Calculated properties

Within r2SCAN, Sn at the In position (Sn<sub>In</sub>) (site 1 of 6) in In<sub>3</sub>P<sub>2</sub>Sb (Cm, No. 8) (1 in 18) is found to have an a-axis lattice constant of 14.36 angstrom, a unit cell dimension b of 4.353 angstrom, a c-axis lattice parameter of 12.26 angstrom, a doped-site bond distance d<sub>avg</sub>, averaged over the 4 nearest neighbours of 2.695 angstrom and a change in cell volume per atom of 0.589 %.
a Co<sub>3</sub>B(100) slab (Pnma, No. 62) (12.7 Å film) was studied in PBEsol, where its electron work function equals 4.82 eV.
CdCu<sub>2</sub>SiSe<sub>4</sub> (Aem2, No. 39) was studied in LDA, where its mean density of states in a window of roughly ±0.4 eV centred on E<sub>F</sub> equals 0.264 states/eV per atom.
Within HSE06, LaYGa2 (I4/mmm) is found to have a mean density of states in a window of roughly ±0.4 eV centred on E<sub>F</sub> of 0.342 states/eV per atom.
The (11-20) surface of Y2Ga2Se (R-3m) (4.1 Å film) was studied in rSCAN (remark: doubtful: it includes the strain energy of another functional's geometry), where its surface energy γ equals 1.16 J m-2.
A neutral vacancy on the Ag sublattice (V<sub>Ag</sub>) (site 1 of 2) in Ag<sub>3</sub>Au<sub>12</sub>Mn (P4/mmm, No. 123) (32-atom cell, from the pure elements) was studied in r2SCAN+rVV10 (remark: doubtful: it includes the strain energy of another functional's geometry), where its formation enthalpy equals 0.90 eV.
Within PBEsol, a Sc<sub>5</sub>S<sub>6</sub>(010) slab (C2/m, No. 12) (16.3 Å film) is found to have an electron work function of 3.48 eV.
Within r2SCAN, a neutral vacancy on the In sublattice (V<sub>In</sub>) (site 2 of 2) in AlInSb<sub>2</sub> (R3m, No. 160) (32-atom cell) is found to have an average outward displacement of the defect's nearest neighbors of -0.354 angstrom and a maximum host-atom displacement Δr<sub>max</sub> of 0.383 angstrom.
Within PBEsol, the (10-10) surface of Ti3Cu4Si2 (P-62m) (15.7 Å film) is found to have a surface energy γ of 2.47 J m-2.
As at the S position (As<sub>S</sub>) in corundum-type In<sub>2</sub>S<sub>3</sub> (1 in 18) was studied in PBEsol (remark: doubtful: the moment doesn't fit the electron count, so bands are partly filled on this k-mesh), where its total spin moment per cell equals 0.625 Bohr magnetons and its maximum local spin moment equals 0.186 Bohr magnetons.
Within HSE06, a VZrSe<sub>4</sub>(001) slab (P2<sub>1</sub>, No. 4) (13.1 Å film) (remark: doubtful: it includes the strain energy of another functional's geometry) is found to have a surface energy γ of 0.92 J m-2.
Within r2SCAN, Rh<sub>8</sub>AgW<sub>3</sub> (P1, No. 1) (close pair) is found to have a mean density of states in a window of roughly ±0.4 eV centred on E<sub>F</sub> of 0.678 states/eV per atom and a pair interaction energy (negative = attractive) of -0.120 eV.
A neutral vacancy on the Zn sublattice (V<sub>Zn</sub>) (site 4 of 5) in Zn<sub>7</sub>AuY<sub>2</sub> (P-4m2, No. 115) (30-atom cell) was studied in HSE06, where its mean density of states in a window of roughly ±0.4 eV centred on E<sub>F</sub> equals 0.444 states/eV per atom.
Within PBEsol, RbClF (I4/mmm, No. 139) is found to have a ΔH<sub>f</sub> of -1.87 eV atom⁻¹.
Within MACE-MPA-0 (machine-learned potential), InNi<sub>2</sub>Y (R-3m, No. 166) is found to have a polycrystalline shear modulus in the Voigt-Reuss-Hill approximation of 31.21 GPa, a polycrystalline Young's modulus (Hill) of 80.29 GPa, a stiffness matrix element C11 of 153.6 GPa, a stiffness matrix element C12 of 74.53 GPa, a stiffness matrix element C13 of 46.83 GPa and a stiffness matrix element C33 of 48.25 GPa.
Within r2SCAN+rVV10, Cs substituting for Rb in Rb2VF4 (I4/mmm) (1 in 8) is found to have a calculated maximum gap around the Fermi energy of 1.828 eV and a calculated E<sub>LUMO</sub> − E<sub>HOMO</sub> of 1.828 eV.
an Au<sub>2</sub>ScYGe<sub>2</sub>(11-20) slab (P3m1, No. 156) (8.7 Å film) was studied in PBEsol, where its mean density of states in a window of roughly ±0.2 eV centred on E<sub>F</sub> equals 0.436 states/eV per atom.
a Nb<sub>2</sub>TaV<sub>2</sub>C<sub>5</sub>(100) slab (C2/m, No. 12) (13.3 Å film) was studied in HSE06, where its calculated band-gap energy equals 0.00 eV.
In at the Tl position (In<sub>Tl</sub>) (site 2 of 2) in Cu<sub>4</sub>Tl<sub>3</sub>NaTe<sub>2</sub>O<sub>12</sub> (C2/m, No. 12) (1 in 6) was studied in PBEsol+DMFT (remark: not the ground state), where its maximum PM-phase persistent d-shell moment equals 0.901 Bohr magnetons and its maximum instantaneous local moment of a d shell equals 0.962 Bohr magnetons.
Within HSE06, a neutral vacancy on the Mg sublattice (V<sub>Mg</sub>) (10-fold site) in Mg<sub>17</sub>Ba<sub>2</sub> (R-3m, No. 166) (38-atom cell, Ba-rich) (remark: doubtful: it includes the strain energy of another functional's geometry) is found to have a formation enthalpy of 0.92 eV.
Within MACE-MPA-0+D3(BJ) (machine-learned potential), Sb at the S position (Sb<sub>S</sub>) (site 3 of 5) in PtSn<sub>4</sub>S<sub>10</sub> (P-3m1, No. 164) (1 in 30) is found to have a substitutional energy of 1.76 eV.
CuYBaSe<sub>3</sub> (P2<sub>1</sub>/m, No. 11) was studied in HSE06, where its calculated minimum direct energy gap equals 1.544 eV.
Within LDA, a Rh<sub>3</sub>Ir<sub>4</sub>(101) slab (I4/mmm, No. 139) (8.0 Å film) is found to have a mean density of states in a window of roughly ±0.2 eV centred on E<sub>F</sub> of 1.420 states/eV per atom.
an Al<sub>2</sub>Ga<sub>3</sub>As<sub>5</sub>(100) slab (I-4m2, No. 119) (8.0 Å film) was studied in TM (remark: doubtful: it includes the strain energy of another functional's geometry), where its surface energy γ equals 0.77 J m-2.
a Sn<sub>5</sub>As<sub>4</sub>P(100) slab (I4/mmm, No. 139) (8.0 Å film) was studied in r2SCAN, where its surface energy γ equals 0.48 J m-2.
Within PET-MAD-S 1.6 (machine-learned potential), Ta2WTiC4 (I-4m2) is found to have a ΔH<sub>f</sub> of -0.62 eV atom⁻¹.
SnGe2Te6 (C2/c) was studied in PET-OMat-S (machine-learned potential), where its lowest q = 0 optical phonon frequency ν<sub>opt</sub> (minus sign if imaginary) equals 20.86 cm-1.
Within r2SCAN, LuScS<sub>3</sub> (Pnma, No. 62) (remark: doubtful) is found to have an electron effective mass m* of 2.05 m₀.
Within HSE06, a neutral vacancy on the Sn sublattice (V<sub>Sn</sub>) (next to 2 S and 4 Te) in SnHfS<sub>2</sub>Te<sub>2</sub> (Cm, No. 8) (36-atom cell) (remark: doubtful: the average over energy may be far from the value at the Fermi level itself, and can even change the other way) is found to have a mean density of states in a window of roughly ±0.4 eV centred on E<sub>F</sub> of 0.126 states/eV per atom.
Within PBEsol, Y2ScC (C2/c) (remark: doubtful: it relaxed to a cell whose proportions differ from the given one's by over 8%) is found to have a volume per atom of 22.6 Å³ per atom.
Within LDA, P at the Se position (P<sub>Se</sub>) in BeSe (P4/nmm, No. 129) (1 in 16) is found to have a calculated maximum gap around the Fermi energy of 2.243 eV and a calculated E<sub>LUMO</sub> − E<sub>HOMO</sub> of 0.000 eV. Experimentally, undoped BeSe (F-43m) has a band gap of 4.2 eV.
Within PBEsol, Cd at the Mg position (Cd<sub>Mg</sub>) (site 2 of 3) in Mg<sub>9</sub>Ca<sub>2</sub>Ba (C2/m, No. 12) (1 in 27) is found to have a substitutional energy of -0.40 eV.